Within transition-state theory on HSE06-D3(BJ)//r2SCAN+rVV10, the reaction Ru(tmm)(CO)3 → RuC7H6O3(CH3)* (in which the surface's Si-C bond parts, with what it took from the surface in brackets; Ru(tmm)(CO)3 = tricarbonyl(trimethylenemethane)ruthenium) on amorphous SiO2 with 4.1 Si-CH3 per nm² (1.45 nm² cell, gas at 10 Pa) (remark: r2SCAN+rVV10 missed its lab check on sticking probabilities; may include the release of crowding strain; one patch of a glass that a learned potential made; the saddle may be that of another motion; the slab may have a lower form; with estimated vibrations) is found to have a base-10 logarithm of the unimolecular rate constant from the adsorbed state in s⁻¹ at 250 °C of -19.9.